First-principles data

[r²SCAN ΔSCF on r²SCAN+rVV10 geometries] bare, unpassivated amorphous InGaZnO4, surface Zn atom (bonded to 3 O, and to N of the adsorbate; 1.7 Å below the adsorbate-free surface's top heavy atom) beside intact adsorbed aniline, surface coverage 0.86 nm⁻² (remark: its lab check passed, but had no case like this; one small patch, and a learned potential made the glass; its calibration, in a metal, may not carry over): Zn 2p3/2 XPS binding energy referred to the vacuum level of the surface before adsorption and calibrated to a single measured peak = 1027.43 eV